Crystal; Space group; Case; Functional; Remark; Result
amorphous In-Ga-Zn-O (In:Ga:Zn = 5:1:3); -; "hydroxyl's O at interstitial H (charge -1; with two electrons trapped on metals)"; r2SCAN ΔSCF; "a learned potential made the glass; without the cell's charged background, about 0.2 eV higher per unit of positive charge; most sites may ionize in a larger cell; some sites aren't minima in HSE06; most sites include a lasting rearrangement of the glass; most sites are probably less stable than at charge +1"; "average O 1s chemical shift from the mean oxygen binding energy in the defect-free film (26 sites) 1.14 eV; minimum ΔEB(O 1s) over 26 sites, referenced to the mean for O in the defect-free film 0.29 eV; shift in O 1s core-electron binding energy (ΔCEBE) from the O average of the film without defects, maximum of 26 sites 2.03 eV; chemical shift of the O 1s binding energy with respect to its average in the defect-free film, averaged over the 10 O atoms bound to 2 In and 1 Zn 1.08 eV; ΔEB(O 1s) relative to the O average in the defect-free film (mean of the 4 sites coordinated to 3 In) 1.04 eV"
amorphous HfSiO4; -; reaction Si-O + HCl → Si-Cl + H-O of one molecule with one Si-O bond, at one 1.62 Å bond picked as typical, with the attacked Si bonded to 4 O, and the leaving O to 2 Si at an angle of 138° to the bond; r2SCAN+rVV10; "a learned potential made the glass; other bonds change too; the attacked bond doesn't fully break"; ZPE correction to the reaction energy (from the gas-phase molecule and pristine glass) 0.14 eV
complex formation in water (C7H6O3 + [Hf(OH)6]²⁻ → [Hf(C7H4O3)(OH)4]²⁻ + 2 H2O); -; ligand, in any protonation state: salicylate; r2SCAN-D4/SMD//B3LYP-D4 with 12 explicit outer waters; "not checked against measurements, and ωB97M-V/SMD's mean absolute error on binding constants is 2.5 log units; a structure keeps a stray imaginary mode"; log K at 25 °C 12.6
intermediate complex in the gas-phase insertion reaction of WF6 with GeH2 forming W(GeH2F)F5; -; singlet, with both the old and the new bonds; ωB97X-D3(BJ); -; "W–F separation for the bond that undergoes scission in the reaction 2.26 angstrom; W-F Mayer bond order (bond broken by the reaction) 0.33; W–Ge distance (bond formed in the reaction) 2.55 angstrom; W-Ge Mayer bond order (bond formed by the reaction) 0.87; Ge–F distance (bond formed in the reaction) 1.85 angstrom; Ge-F Mayer bond order (bond formed by the reaction) 0.61"
amorphous In-Ga-Zn oxide (In:Ga:Zn = 2:1:3); -; "In atom (bonded to 5 O; 3.78 Å from the defect) at an O vacancy holding one H (charge +1; as H on metal; the missing O was bonded to 1 In, 1 Ga and 1 Zn; nearest metals Zn at 1.9 Å, In at 2.2 Å, In at 3.0 Å, Zn at 3.1 Å and Zn at 3.1 Å)"; HSE06 on r2SCAN geometries; "such values missed their lab check, which had only other elements; a learned potential made the glass; includes a lasting rearrangement of the glass"; ¹¹⁵In NMR quadrupolar coupling parameter C_Q 431 MHz
zinc oxide (ZnO); P6_3mc, hexagonal; cleavage fracture on (0001) planes, wurtzite structure, cut between atomic planes 1.98 Å apart, with Zn outermost on one side and O on the other; r²SCAN; -; "rigid decohesion energy at an opening of 1.4 Å 3.092 J/m²; rigid decohesion energy at an opening of 1.9 Å 3.598 J/m²; rigid decohesion energy at an opening of 2.6 Å 3.938 J/m²; rigid decohesion energy at an opening of 3.6 Å 4.139 J/m²"
iridium monosilicide (IrSi); Pnma, orthorhombic; point defect Ca_Si, rich limits set by the pure elements or spontaneous vacancies, ignoring other compounds; optB86b-vdW on r2SCAN geometries; "not checked against measurements; may not be converged with the cell's size"; "Ca impurity formation energy in the Ir-rich limit, referenced to bulk Ca 1.12 eV; Ca impurity formation energy in the Si-rich limit, referenced to bulk Ca 2.42 eV"
amorphous indium zinc oxide with an atomic In:Zn ratio of 2:1; -; "O atom (bonded to 2 In and 2 Zn; 2.97 Å from the defect) at interstitial H (charge -1; as H on metal; nearest metals In at 1.8 Å, In at 1.9 Å, Zn at 2.9 Å, In at 3.0 Å and In at 3.2 Å)"; HSE06 on r2SCAN geometries; "such values missed their lab check; a learned potential made the glass; usually not the lowest form at this charge"; ¹⁷O NMR quadrupolar coupling parameter C_Q -2.26 MHz
tantalum nitride (TaN); P-6m2, hexagonal; sulfur trapped by the tantalum vacancy; r²SCAN; "not checked against measurements; the small cell strains the interstitial, raising its energy"; "log10 of the vacancy-to-host-atom ratio at which half of the sulfur is trapped at 100 °C -54.5; log10 of the vacancy-to-host-atom ratio at which half of the sulfur is trapped at 400 °C -30.6; log10 of the vacancy-to-host-atom ratio at which half of the sulfur is trapped at 800 °C -19.6"
R-3c α-Ga2O3 with 1.56% Ce_Ga (Ce concentration 6.5×10²⁰ cm⁻³); -; periodic array of neutral dopants, at the undoped r2SCAN lattice, no spin-orbit coupling; r²SCAN; "not checked against measurements; dopant states pin the Fermi level, so the carrier count is an estimate"; "mean energy of the third-lowest majority-spin Ce f level in the conduction band (above the valence band edge) 5.67 eV; bottom of the third-lowest majority-spin Ce f level in the conduction band (above the valence band edge) 5.61 eV; top of the third-lowest majority-spin Ce f level in the conduction band (above the valence band edge) 5.70 eV; filling of the third-lowest majority-spin Ce f level in the conduction band 0.0 %; share on Ce of the third-lowest majority-spin Ce f level in the conduction band 90 %"
tungsten (W); Im-3m, cubic; interstitial Ar (Ar_i) diffusion, at the highest saddle for diffusion in three dimensions, Ar next to 5 W; r²SCAN; -; "d_min(Ar-W) 2.16 angstrom; shortest distance from Ar to any W site of the undistorted host lattice 1.61 angstrom; Ar jump distance 1.12 angstrom"
a shorted capacitor of wurtzite Al0.67Sc0.33N (0001) between Ti-ended TiN(111) electrodes; -; 8 cation planes thick, ordered alloy with zigzag chains of the rarer cation, rock-salt TiN strained to fit the film, single domain, with Al in place of the metal of the electrode's first plane at its top interface, polarized toward the top interface; RPBE on r2SCAN+rVV10 geometries; "not checked against measurements; the electrode is strained by up to 5.6%"; change of the top interface's conduction-band barrier relative to the unmodified interface -0.17 eV
wurtzite gallium nitride; -; As_N–Be_Ga pair, charge 0, spin 1/2, about Cs symmetry, nucleus: Ga with 3 N at 1.92 to 1.93 Å and 1 As at 2.30 Å, 2.3 Å from the atom with the most spin; DD-PBE0 on HSE06 geometries; the isotropic part lacks core polarization; "A_iso(⁶⁹Ga) -36.6 MHz; ⁶⁹Ga anisotropic hyperfine parameter b (A∥ = a + 2b) 5.09 MHz"
wurtzite aluminum nitride; -; B_Al–Mg_Al pair, charge 0, spin 1/2, about Cs symmetry, nucleus: Al with 4 N at 1.87 to 1.90 Å, 1.9 Å from the atom with the most spin; r2SCAN on HSE06 geometries; -; "²⁷Al CQ 4.47 MHz; Voronoi spin population of the atom 0.000 electrons"
amorphous gallium zinc oxide with an atomic Ga:Zn ratio of 1:5; -; "O atom (neighbours Ga at 1.85 Å (which has 4 O), Zn at 1.96 Å (3 O), Zn at 2.00 Å (4 O), Zn at 2.01 Å (4 O); 5.38 Å from the defect) at an O vacancy holding one H (charge 0; as H on metal; the missing O was bonded to 4 Zn; nearest metals Zn at 1.8 Å, Zn at 1.9 Å, Zn at 2.1 Å, Zn at 2.4 Å and Zn at 3.6 Å)"; r²SCAN; "not checked against measurements; a learned potential made the glass; this form is never the stable one in HSE06"; "isotropic hyperfine interaction constant of the ¹⁷O nucleus -48.7 MHz; principal ¹⁷O HFCC (smallest in magnitude) -38.7 MHz; ¹⁷O hyperfine principal value (intermediate in magnitude) -38.8 MHz; largest-magnitude principal value of the ¹⁷O hyperfine tensor -68.4 MHz"
monoclinic hafnium oxide; -; C_O–W_Hf pair, charge -1, spin 1/2, on the O site with 4 Hf at a mean 2.20 Å, about C1 symmetry, nucleus: W with 1 C at 1.85 Å and 6 O at 2.00 to 2.71 Å, part of the defect and with the most spin; r2SCAN on HSE06 geometries; "transition-metal guests' couplings missed their lab check; the orbital term is left out, and may be large; the isotropic part lacks core polarization; in a test radical the isotropic part was over 25% off the all-electron value"; ¹⁸³W anisotropic HFCC (A∥ − A_iso)/2 -29.5 MHz
the aqueous cleavage of the Si-O bond of SiF3-OSi(OH)3 (a cluster model of SiO2) by F⁻; -; no further explicit waters, etchant at 1 mol/L, associative path; r2SCAN-D4/SMD//B3LYP-D4; "this method missed its lab check; with so few waters the separated reactants lie too high, so the etchant seems too reactive"; "ΔG(separated reactants → reactant complex) at 25 °C -62.4 kJ mol⁻¹; ΔG_TS1 relative to the sum of the isolated reactants (Si–F bond making, T = 25 °C) -58.3 kJ mol⁻¹; Gibbs free energy of the intermediate (adduct) relative to the separated reactants at 25 °C -119.5 kJ mol⁻¹; relative Gibbs energy of the post-reaction complex (25 °C, separated reactants as zero) 21.5 kJ mol⁻¹"
amorphous In-Ga oxide (In:Ga = 1:2); -; "O atom (bonded to 1 In and 2 Ga; 3.96 Å from the defect) at interstitial H (charge -1; as a hydroxyl; nearest metals Ga at 2.5 Å, In at 2.6 Å, Ga at 2.8 Å, In at 2.9 Å and Ga at 2.9 Å)"; r²SCAN; "not checked against measurements; a learned potential made the glass; metals trap two of the electrons, and in HSE06 such forms are almost never as stable as charge +1; includes a lasting rearrangement of the glass; without the cell's charged background, about 0.2 eV higher per unit of positive charge; with the core hole its sign may differ"; "initial-state ΔBE(O 1s) vs. the O mean in the defect-free film 0.30 eV; initial-state ΔBE(O 1s) vs. the same atom without the defect 0.16 eV"
amorphous In-Ga-Zn-O (In:Ga:Zn = 3:1:1); -; O atom (bonded to 2 In and 1 Ga at 1.83 to 2.35 Å), defect-free, quenched sample 7; r2SCAN with semicore states; "such values missed their lab check; a learned potential made the glass"; ¹⁷O NMR quadrupolar coupling parameter C_Q 5.72 MHz
amorphous Ga-Zn oxide (Ga:Zn = 1:2); -; "Zn atom (bonded to 4 O; 3.13 Å from the defect) at an O vacancy holding two H (charge +2; as one H on metal and a hydroxyl; the missing O was bonded to 1 Ga and 3 Zn; nearest metals Zn at 1.7 Å, Zn at 2.0 Å, Zn at 2.9 Å, Ga at 3.0 Å and Zn at 3.1 Å)"; HSE06 on r2SCAN geometries; "such values missed their lab check; a learned potential made the glass; includes a lasting rearrangement of the glass"; ⁶⁷Zn quadrupolar coupling constant C_Q -37.5 MHz
Zn_3 adsorbed on pristine β-Si3N4(0001); -; unreacted with the surface; r2SCAN+rVV10; "this method missed its lab check; the surface is metastable, as it has a lower form"; relative energy of the upright or heaped isomer with respect to the flat-lying isomer 2.26 eV
amorphous WO3; -; one Ar atom; transition-state theory on PBE0-D3(BJ) on r2SCAN+rVV10 geometries; "not checked against measurements; a learned potential made the glass; its cells are open ones, with large voids; may hold only below about 10^5 Pa; uncertain by an order of magnitude or more; a real film may be far more permeable; in some cells one of the path's saddles is unconfirmed, so the barrier may be too low, or a lower path may be missing, or the top is approximate, as no saddle converged"; lg P at 25 °C (permeability P in mol/(m·s·Pa), dilute permeant, median over 3 cells) -12.0
OH-terminated α-cristobalite SiO2(101) bearing 4.9 single Si–OH groups per square nanometer; -; "C atom (in C4H10GaO3; bonded to 2 H, O and C) of the adsorbed product of the step O-GaEt2* + O3 → O-GaEt(CH2CH2-OOOH)* (earlier: GaEt3 binds at O-H and loses Et as C2H6), coverage 0.61 per nm²"; r2SCAN+rVV10; the product may have lower forms; "shortest C–H bond length 1.09 angstrom; longest C–H bond length 1.10 angstrom; C–O bond length 1.44 angstrom; bond length d(C-C) 1.52 angstrom; height above the topmost non-hydrogen atom of the adsorbate-free surface 1.9 angstrom"
rhombohedral LaAlO3; R-3c; vacancy of La, net spin 1 μB at charge -2 and 0 μB at charge -3; HISS; -; "mass-weighted displacement ΔQ between charge states -2 and -3 4.33 amu^½ Å; max. atomic displacement, -2/-3 0.24 angstrom"